Relaxed structures from a DFT study of a free-standing 1 nm thick (11-20) film of Ni2Al3 (P-3m1); 5 atomic layers

They can include metastable forms, forms that only their symmetry keeps from distorting, and reference structures, such as a clean host or a free molecule. Many lattices were held, and may come from another functional.

A film (15 Al and 10 Ni atoms), relaxed in PBEsol:
25
Lattice="4.8657 0 0 0 6.9292 0 0 0 23" pbc="T T F"
Al 0 0 7.448
Al 3.143 2.34 7.492
Al 1.723 4.589 7.492
Ni 0.688 2.33 7.565
Ni 4.177 4.599 7.565
Ni 4.15 1.14 9.513
Al 1.713 1.158 9.465
Al 0 3.465 9.517
Ni 0.716 5.79 9.513
Al 3.153 5.771 9.465
Al 0 0 11.5
Ni 0.712 2.307 11.5
Al 3.143 2.299 11.5
Al 1.722 4.63 11.5
Ni 4.154 4.622 11.5
Ni 4.15 1.14 13.487
Al 1.713 1.158 13.535
Al 0 3.465 13.483
Ni 0.716 5.79 13.487
Al 3.153 5.771 13.535
Ni 0.688 2.33 15.435
Ni 4.177 4.599 15.435
Al 3.143 2.34 15.508
Al 1.723 4.589 15.508
Al 0 0 15.552

A film (15 Al and 10 Ni atoms), relaxed in r2SCAN:
25
Lattice="4.8657 0 0 0 6.9292 0 0 0 23" pbc="T T F"
Al 0 0 7.464
Al 3.143 2.345 7.505
Al 1.722 4.585 7.505
Ni 0.69 2.328 7.563
Ni 4.176 4.601 7.563
Ni 4.144 1.142 9.515
Al 1.708 1.156 9.465
Al 0 3.465 9.516
Ni 0.722 5.787 9.515
Al 3.157 5.774 9.465
Al 0 0 11.5
Ni 0.717 2.306 11.5
Al 3.146 2.301 11.5
Al 1.719 4.628 11.5
Ni 4.149 4.623 11.5
Ni 4.144 1.142 13.485
Al 1.708 1.156 13.535
Al 0 3.465 13.484
Ni 0.722 5.787 13.485
Al 3.157 5.774 13.535
Ni 0.69 2.328 15.437
Ni 4.176 4.601 15.437
Al 0 0 15.536
Al 3.143 2.345 15.495
Al 1.722 4.585 15.495
